| crystal | symmetry | case | method | harmonic mean of the directional hole effective masses [m_e] |
|---|---|---|---|---|
| magnesium monosulfide | P6_3mc, #186 | (0001)-plane biaxial strain: +1.5% | r²SCAN+D4 | 0.735 |